Calculated properties

We ran LAK on r²SCAN geometries on a Zn atom (bonded to 4 O; 3.25 Å from the defect) at an O vacancy holding two H (charge 0; as two H on metals; the missing O was bonded to 3 In and 1 Ga; nearest metals Ga at 1.9 Å, In at 2.3 Å, In at 2.4 Å, In at 2.8 Å and Zn at 3.3 Å) in low-density amorphous InGaZnO₄ (5.53 g/cm³) (remark: such values missed their lab check; a learned potential made the glass; includes a lasting rearrangement of the glass) and found that its quadrupole coupling C_Q of ⁶⁷Zn is 23.5 MHz. When a Zn atom (bonded to 4 O at 1.92 to 2.06 Å) in amorphous multicomponent oxide with In, Ga and Zn cations in a mole ratio of 2:1:3 (defect-free, quenched sample 3) is calculated with r²SCAN with semicore states (remark: such values missed their lab check; a learned potential made the glass), the quadrupole coupling C_Q of ⁶⁷Zn is 13.7 MHz. We ran r2SCAN on a Zn atom (bonded to 4 O; 3.02 Å from the defect) at an O vacancy (charge 0; the missing O was bonded to 4 Zn; nearest metals Zn at 1.6 Å, Zn at 1.9 Å, Zn at 1.9 Å, Zn at 3.0 Å and In at 3.6 Å) in amorphous multicomponent oxide with In, Ga and Zn cations in a mole ratio of 1:1:4 (remark: such values missed their lab check; a learned potential made the glass) and found that its quadrupole coupling C_Q of ⁶⁷Zn is 30.3 MHz and its field-gradient asymmetry η is 0.43. When a Zn atom (bonded to 5 O; 1.92 Å from the defect) at an O vacancy (charge +2; the missing O was bonded to 2 In, 1 Ga and 1 Zn; nearest metals Ga at 1.6 Å, Zn at 1.9 Å, In at 2.5 Å, In at 2.7 Å and In at 3.3 Å) in amorphous multicomponent oxide with In, Ga and Zn cations in a mole ratio of 2:1:2 is calculated with LAK on r²SCAN geometries (remark: such values missed their lab check; a learned potential made the glass; includes a lasting rearrangement of the glass), the quadrupole coupling C_Q of ⁶⁷Zn is -6.4 MHz. When a Zn atom (bonded to 4 O; 3.36 Å from the defect) at an O vacancy (charge 0; the missing O was bonded to 1 Ga and 2 Zn; nearest metals Zn at 1.6 Å, Zn at 1.6 Å, Ga at 1.6 Å, Zn at 3.3 Å and Zn at 3.4 Å) in amorphous Ga-Zn-O with Ga:Zn = 1:2 is calculated with HSE06 on r²SCAN geometries (remark: such values missed their lab check; a learned potential made the glass), the quadrupole coupling C_Q of ⁶⁷Zn is 12.7 MHz. When a Zn atom (with a share of the trapped electrons; neighbours O at 1.90, 2.10 and 2.14 Å; nearest metal Zn at 2.44 Å; 2.01 Å from the defect) at an O vacancy (charge 0; the missing O was bonded to 1 In and 3 Zn; nearest metals Zn at 1.5 Å, Zn at 2.0 Å, Zn at 2.4 Å, In at 2.5 Å and Zn at 3.1 Å) in amorphous In-Zn-O with In:Zn = 1:5 is calculated with HSE06 on r²SCAN geometries (remark: such values missed their lab check; a learned potential made the glass), the quadrupole coupling C_Q of ⁶⁷Zn is -22.6 MHz and the field-gradient asymmetry η is 0.51. When a Zn atom (bonded to 4 O; 3.57 Å from the defect) at an O vacancy holding two H (charge +2; as one H on metal and a hydroxyl; the missing O was bonded to 3 Ga; nearest metals Ga at 1.8 Å, Ga at 2.0 Å, Ga at 2.2 Å, Ga at 3.1 Å and Zn at 3.6 Å) in amorphous Ga-Zn-O with Ga:Zn = 5:1 is calculated with r2SCAN (remark: such values missed their lab check; a learned potential made the glass), the quadrupole coupling C_Q of ⁶⁷Zn is -25.4 MHz and the field-gradient asymmetry η is 0.40. We ran r2SCAN on a Zn atom (bonded to 4 O; 2.50 Å from the defect) at interstitial H (charge -1; as a hydroxyl; nearest metals In at 2.2 Å, Zn at 2.3 Å, Zn at 2.3 Å, Zn at 2.5 Å and Zn at 2.8 Å) in amorphous In-Zn oxide (In:Zn = 1:1) (remark: such values missed their lab check; a learned potential made the glass; it may ionize in a larger cell; metals trap two of the electrons, and in HSE06 such forms are almost never as stable as charge +1) and found that its quadrupole coupling C_Q of ⁶⁷Zn is -18.0 MHz and its field-gradient asymmetry η is 0.72. We ran LAK on r²SCAN geometries on a Zn atom (bonded to 4 O at 1.94 to 2.00 Å) in amorphous In-Zn-O with In:Zn = 1:2 (defect-free, quenched sample 3) (remark: such values missed their lab check; a learned potential made the glass) and found that its quadrupole coupling C_Q of ⁶⁷Zn is -6.2 MHz. We ran LAK on r²SCAN geometries on a Zn atom (bonded to 4 O at 1.90 to 2.04 Å) (the higher in coupling of 2 such) in amorphous Ga-Zn-O with Ga:Zn = 1:1 (defect-free, quenched sample 8) (remark: such values missed their lab check; a learned potential made the glass; the sign means little, as η is near 1) and found that its quadrupole coupling C_Q of ⁶⁷Zn is 21.2 MHz. When a Zn atom (bonded to 4 O; 2.49 Å from the defect) at interstitial H (charge +1; as a hydroxyl; nearest metals Zn at 2.4 Å, Zn at 2.5 Å, In at 2.6 Å, Zn at 2.6 Å and Zn at 3.0 Å) in amorphous In-Zn-O with In:Zn = 2:1 is calculated with HSE06 on r²SCAN geometries (remark: such values missed their lab check; a learned potential made the glass), the quadrupole coupling C_Q of ⁶⁷Zn is 15.4 MHz. When a Zn atom (bonded to 4 O and 1 H; to 4 O without the defect; 2.24 Å from the defect) at interstitial H (charge -1; as H on metal; nearest metals Zn at 1.7 Å, In at 1.9 Å, Zn at 2.2 Å, In at 2.5 Å and Zn at 2.9 Å) in amorphous In-Zn-O with In:Zn = 1:3 is calculated with HSE06 on r²SCAN geometries (remark: such values missed their lab check; a learned potential made the glass; usually not the lowest form at this charge), the quadrupole coupling C_Q of ⁶⁷Zn is -13.8 MHz. We ran r2SCAN on a Zn atom (bonded to 4 O; 3.81 Å from the defect) at an O vacancy (charge +2; the missing O was bonded to 1 Ga and 3 Zn; nearest metals Zn at 2.3 Å, Zn at 2.5 Å, Zn at 2.6 Å, Ga at 2.8 Å and Zn at 3.2 Å) in amorphous multicomponent oxide with In, Ga and Zn cations in a mole ratio of 1:3:6 (remark: such values missed their lab check; a learned potential made the glass; includes a lasting rearrangement of the glass) and found that its quadrupole coupling C_Q of ⁶⁷Zn is -23.6 MHz and its field-gradient asymmetry η is 0.39. When a Zn atom (bonded to 3 O and 1 H; to 4 O without the defect; 1.92 Å from the defect) at an O vacancy holding one H (charge +1; as H on metal; the missing O was bonded to 1 Ga and 2 Zn; nearest metals Ga at 1.7 Å, Zn at 1.9 Å, Zn at 2.1 Å, Ga at 3.2 Å and Zn at 3.2 Å) in amorphous Ga-Zn-O with Ga:Zn = 1:5 is calculated with HSE06 on r²SCAN geometries (remark: such values missed their lab check; a learned potential made the glass), the quadrupole coupling C_Q of ⁶⁷Zn is 34.5 MHz. We ran r²SCAN with semicore states on a Zn atom (bonded to 5 O at 1.90 to 2.18 Å) in amorphous multicomponent oxide with In, Ga and Zn cations in a mole ratio of 3:2:1 (defect-free, quenched sample 8) (remark: such values missed their lab check; a learned potential made the glass) and found that its quadrupole coupling C_Q of ⁶⁷Zn is 8.6 MHz. When a Zn atom (neighbours O at 1.96, 1.96 and 1.98 Å; H at 1.62 Å; nearest metal Zn at 2.69 Å; 1.62 Å from the defect) at an O vacancy holding one H (charge +1; as H on metal; the missing O was bonded to 3 In and 1 Zn; nearest metals Zn at 1.9 Å, In at 2.1 Å, In at 2.2 Å, In at 2.8 Å and Zn at 3.0 Å) in amorphous In-Ga-Zn oxide (In:Ga:Zn = 5:1:3) is calculated with LAK on r²SCAN geometries (remark: such values missed their lab check; a learned potential made the glass; the sign means little, as η is near 1), the quadrupole coupling C_Q of ⁶⁷Zn is 12.5 MHz and the field-gradient asymmetry η is 0.92.